La2Ni16In in R3m by DFT (r2SCAN) → shear modulus 65.6 GPa, Young's modulus 172 GPa, Poisson ratio 0.31, density 8.85 g/cm³, hydrostatic bulk modulus 152 GPa, universal anisotropy index 0.18